Computed values

Crystal & Symmetry & Theory & Result \\
\hline
CuGeS$_{7}$Sm$_{3}$ & P6$_{3}$, hexagonal & DFT (r2SCAN) & Sm 5d orbital occupancy per atom 1.8; Cu 3d orbital occupancy per atom 9.7; VBM-referenced center of mass of the occupied Cu 3d partial DOS -1.71 eV; Ge 4s orbital occupancy per atom 1.2; VBM-referenced center of mass of the occupied Ge 4s partial DOS -10.37 eV; Ge 4p orbital occupancy per atom 2.2 \\
monoclinic GaCrV & C2/m, no. 12 & DFT (r2SCAN) & ΔH$_f$ -0.11 eV per atom \\
orthorhombic AgLa$_2$Si & Amm2, no. 38 & DFT (r2SCAN) & absorptive part of the interband relative permittivity at 0.5 eV 30; absorptive part of the interband relative permittivity at 0.75 eV 39; absorptive part of the interband relative permittivity at 1 eV 30; absorptive part of the interband relative permittivity at 1.25 eV 24; absorptive part of the interband relative permittivity at 1.5 eV 22; absorptive part of the interband relative permittivity at 2 eV 18 \\
La2Cu4AgGe3 & P-4m2 & DFT (r2SCAN) & bulk modulus B 100 GPa \\
orthorhombic Cu$_5$PdLa$_2$ & Cmcm, no. 63 & DFT (r2SCAN) & Cu 3d orbital occupancy per atom 9.7; normalized first moment of the occupied Cu 3d projected density of states about E$_F$ -3.07 eV \\
orthorhombic PdIrRh & Pmmn, no. 59 & DFT (r2SCAN) & Rh 4d orbital occupancy per atom 8.2; normalized first moment of the occupied Rh 4d projected density of states about E$_F$ -2.91 eV; Ir 5d orbital occupancy per atom 7.8; normalized first moment of the occupied Ir 5d projected density of states about E$_F$ -3.84 eV; Pd 4d orbital occupancy per atom 9.2; normalized first moment of the occupied Pd 4d projected density of states about E$_F$ -3.06 eV \\
cubic Os$_2$Pr & Fd$\bar{3}$m, no. 227 & DFT (r2SCAN) & electronic DOS at the Fermi energy 1.14 per eV per atom \\
orthorhombic Np$_2$FeN$_3$ & Immm, no. 71 & hybrid DFT (HSE06) & theoretical energy band gap 0.00 eV \\